{"compound": "bare Ir(111)", "system": "surface Ir atom (bonded to 2 H and 9 Ir; 0.1 Å above the adsorbate-free surface's top heavy atom) beside reacted H2 (split into 2 × H (on Ir)), coverage 0.98 per nm²", "method": "r²SCAN on r²SCAN+rVV10 geometries", "remark": "other products may be lower", "initial-state Bader charge of Ir (no core hole) [e]": 0.01, "Bader atomic charge q(Ir) in the core-hole final state, hole charge counted [e]": -0.14}